Simulation summary

With rev-vdW-DF2, we obtain for the reaction Al(CH2CHCH2)I* → Al(CH2CHCH2)* + I* on Al-terminated NiAl(100) a stretched Al-I bond length in the TS geometry (bond breaking) of 4.43 Å, a magnitude of the TS imaginary frequency with the slab atoms held fixed of 10 cm-1 and a ZPE correction to the forward barrier of -0.01 eV. Calculations on the reaction AlI3* → AlI2* + I* on Al/Ir-terminated IrAl(110) precovered with 9.8 F per nm² (1.02 nm² cell) with rev-vdW-DF2 (remark: the layer has a lower arrangement that the search missed; the barrier may be too high, as the path starts above the reactants' lowest state; the saddle has no imaginary mode on a rigid slab; the surface itself rearranges; the layer rearranges into a higher form than its reference, and a lower one may exist; the search may have missed a lower arrangement of the layer; may include a further rebuilding of the surface) yield a stretched Al-I bond length in the TS geometry (bond breaking) of 3.21 Å, a net QTAIM charge on the adsorbate in the transition state of 1.25 e and a ZPE correction to the forward barrier of 0.01 eV.